Computed values

Crystal & Space group & measured & Functional & Remark & E$_{form}$ [eV/atom] \\
\hline
NbFeSb & P6$_3$mc, hexagonal & - & TM & - & -0.22 \\
AgMgInTe$_3$ & Cm, monoclinic & - & LDA & - & -0.34 \\
CaMgCo2Si2 & P-3m1 & - & r2SCAN & - & -0.38 \\
Li4NiN2 & Immm & - & r²SCAN+rVV10 & not the ground state & -0.41 \\
AgIn$_6$Sn & P4/mmm, tetragonal & - & r2SCAN & - & 0.06 \\
Sc$_2$CoIn$_8$ & P4/mmm, tetragonal & - & PBEsol & - & -0.29 \\
18R-ZnS & R3m & ZnS (F-43m): formation enthalpy = -205.98 kJ/mol (298 K, more stable of two crystalline forms) & LDA & - & -0.88 \\
La$_4$GaSnGe$_4$ & P4/m, tetragonal & - & PBEsol & - & -0.81 \\
IrCo$_5$ & P-62m, hexagonal & - & HSE06 & doubtful: it includes the strain energy of another functional's geometry & 0.06 \\
YbAu$_3$B$_2$ & P6/mmm, hexagonal & - & MS2 & doubtful: it includes the strain energy of another functional's geometry & 0.13 \\
TaCo$_3$ & R-3m, rhombohedral & - & SCAN & doubtful: it includes the strain energy of another functional's geometry & -0.12 \\
YLuMg$_2$P$_2$O$_2$ & P2/m, monoclinic & - & PBEsol & - & -2.01 \\
KBe$_2$BO$_3$F$_2$ & R32, rhombohedral & - & PBEsol & - & -2.88 \\
TaCo2Al3 & P4/mmm & - & r2SCAN & - & -0.47 \\
Ag4Ga & I-42m & - & PBEsol & - & 0.12 \\
BaPdRhGe$_2$ & C2, monoclinic & - & r2SCAN & - & -0.74 \\